Computed values

## La3Cu3As4 (I-43d)
r2SCAN results
arsenic 4s band centre (filled states only, valence band top at zero): -10.48 eV
number of 4p electrons per arsenic atom in filled states: 3.9
arsenic 4p band centre (filled states only, valence band top at zero): -2.44 eV

## RbLiUTe3 (Cmcm, no. 63)
r²SCAN+rVV10 results
tellurium 5s band centre (filled states only, valence band top at zero): -10.20 eV
number of 5p electrons per tellurium atom in filled states: 4.6
tellurium 5p band centre (filled states only, valence band top at zero): -1.80 eV

## Sr2CdUS5 (Cmc21, no. 36)
r²SCAN+rVV10 results
sulfur 3p band centre (filled states only, valence band top at zero): -3.06 eV

## CdInGaTeSe3 (P1, no. 1)
r²SCAN+rVV10 results
gallium 4s band centre (filled states only, valence band top at zero): -6.92 eV
number of 4p electrons per gallium atom in filled states: 1.8
number of 5s electrons per tellurium atom in filled states: 1.7
tellurium 5s band centre (filled states only, valence band top at zero): -10.38 eV
number of 5p electrons per tellurium atom in filled states: 4.4
tellurium 5p band centre (filled states only, valence band top at zero): -1.75 eV

## Sb2Te2S (Pnma, no. 62)
r²SCAN+rVV10 results
tellurium 5p band centre (filled states only, valence band top at zero): -2.36 eV
number of 3p electrons per sulfur atom in filled states: 4.6
sulfur 3p band centre (filled states only, valence band top at zero): -3.05 eV

## RbTl2TiI6 (P1, no. 1)
r²SCAN+U+rVV10 results
titanium 3d band centre (filled states only, valence band top at zero): -1.71 eV
number of 5p electrons per iodine atom in filled states: 5.4
iodine 5p band centre (filled states only, valence band top at zero): -1.69 eV

## Ba2SnP2 (P21/c, no. 14)
r²SCAN+rVV10 results
phosphorus 3p band centre (filled states only, valence band top at zero): -1.69 eV

## KNaPbCl6 (P-31c, no. 163)
r²SCAN+rVV10 results
chlorine 3p band centre (filled states only, valence band top at zero): -0.88 eV